Simulation summary

Formula; Space group; Case; Method; Result
BeGa2SiN4; I-42m; -; DFT-PBEsol; mean atomic volume 9.8 Å3/atom
PdAgGa2; P4/mmm; on the lattice of PdCuGa2; mBEEF; "electronic density of states near the Fermi level (within about 0.2 eV) 0.238 states/eV per atom; Fermi velocity averaged over the Fermi surface 10.35 10⁵ m/s"